formula, case, theory, remark, ΔG‡ at 25 °C (maximum rise in G from the reactants or any prior minimum) [kJ mol⁻¹], log10 of the pseudo-first-order Eyring rate constant per bond in s⁻¹ at 25 °C in pure water
water-induced W–O bond scission in aqueous WO₂(OH)-OWO₂OH (a molecular model of WO₃), "2 further explicit waters, in pure water, hydrolysis", LC-ωPBE-D3(BJ)/SMD//B3LYP-D4, "this method missed its lab check; rough, as its top isn't a saddle; the metal has fewer neighbors than in many solids, so may react far more easily than its film; the metal may hold too few waters; ωB97M-V's barriers on metals are below measured ones; forms with a further bridge, which can be much lower, were left out", 23.9, 8.6